tetragonal Ge1 O4 Zr1 (P-4m2, tetragonal); optB86b-vdW; calculated band gap: 1.01 eV
WMo3Te8 (Pm), at 4 GPa; r²SCAN; calculated band gap: 0.00 eV